According to B2GP-PLYP-D3(BJ)//ωB97X-D3(BJ), the gas-phase dissociative electron attachment e⁻ + AlMe2(NMe2) → AlMe(NMe2) + CH3⁻ (remark: not checked against measurements) has a thermochemical onset at 0 K of 3.54 eV.
At the PBE0-D3(BJ)//ωB97X-D3(BJ) level, the gas-phase ion-pair formation e⁻ + Mo(OAc)3 → Mo(OAc)2⁺ + OAc⁻ + e⁻ (remark: not checked against measurements) shows a thermochemical onset at 0 K of 8.18 eV.
At the B2GP-PLYP-D3(BJ)//ωB97X-D3(BJ) level, the gas-phase dissociative electron attachment e⁻ + WOBr4 → WBr4 + O⁻ (remark: not checked against measurements) shows a thermochemical onset at 0 K of 4.84 eV.
According to r2SCAN-D4//ωB97X-D3(BJ), the gas-phase ion-pair formation e⁻ + ZrCl3(NCO) → ZrCl3⁺ + NCO⁻ + e⁻ (remark: not checked against measurements) has a thermochemical onset at 0 K of 9.39 eV.
According to PBE0-D3(BJ)//ωB97X-D3(BJ), the reaction Al(GeH3)Cl2(g) + e⁻ → Al(GeH3)Cl⁻(g) + Cl(g) (remark: not checked against measurements) has a thermochemical onset at 0 K of 2.94 eV.
At the CCSD(T)//ωB97X-D3(BJ) level, the gas-phase electron-impact dissociative ionization e + SnBr2 → SnBr⁺ + Br + 2e (remark: not checked against measurements) shows a thermochemical onset at 0 K of 10.39 eV.
According to CCSD(T)//ωB97X-D3(BJ), the dissociative attachment process e + SbOCl2 → O⁻ + SbCl2 in the gas phase (remark: not checked against measurements) has a thermochemical onset at 0 K of 1.56 eV.
At the r2SCAN-D4//ωB97X-D3(BJ) level, the gas-phase electron-impact dissociative ionization e + WH2F3 → WH2F2⁺ + F + 2e (remark: not checked against measurements) shows a thermochemical onset at 0 K of 13.15 eV.
According to B2GP-PLYP-D3(BJ)//ωB97X-D3(BJ), the gas-phase dissociative electron attachment e⁻ + MoO2(NMe2) → MoO(NMe2)⁻ + O (remark: not checked against measurements; spin-contaminated) has a thermochemical onset at 0 K of 6.16 eV.
According to r2SCAN-D4//ωB97X-D3(BJ), the reaction WBr5(g) + e⁻ → WBr4⁺(g) + Br⁻(g) + e⁻ (remark: not checked against measurements) has a thermochemical onset at 0 K of 6.53 eV.
At the CCSD(T)//ωB97X-D3(BJ) level, the gas-phase dissociative ionization e⁻ + RuCp(CO) → Ru(CO)⁺ + Cp + 2 e⁻ (remark: not checked against measurements; a large triples correction) shows a thermochemical onset at 0 K of 11.36 eV.
At the B2GP-PLYP-D3(BJ)//ωB97X-D3(BJ) level, the gas-phase dissociative ionization e⁻ + AlMe2(SiMe3) → AlMe(SiMe3)⁺ + CH3 + 2 e⁻ (remark: not checked against measurements) shows a thermochemical onset at 0 K of 8.95 eV.